Crystal & Symmetry & Functional & Formation energy [eV per atom] \\
\hline
In2Al2N3P & Cm & r²SCAN & -0.57 \\